Within MACE-MPA-0 (machine-learned potential), CaLaZn (I4mm) (+1.6% uniaxial strain along [100]) is found to have a strain energy of 1.054 meV/atom and a uniaxial stress (tension positive) of 0.677 GPa.